| Compound | Symmetry | System | Functional | Result |
|---|---|---|---|---|
| rhombohedral BiSbSeTe2 | No. 160 | 2D sheet, layer count 1 | LDA | calculated smallest valence-to-conduction band gap at the same k-point 0.947 eV |
| orthorhombic Hf2ZrTaSi8 | No. 21 | - | RPBE | DOS within ~0.4 eV of EF 0.250 states/eV per atom |